Calculated properties

r2SCAN meta-GGA predicts that Pr2Re3Si5 (space group P4/mnc) has an average partial charge on praseodymium by Bader partitioning of 1.49 e, an average partial charge on rhenium by Bader partitioning of -0.75 e and an average partial charge on silicon by Bader partitioning of -0.15 e.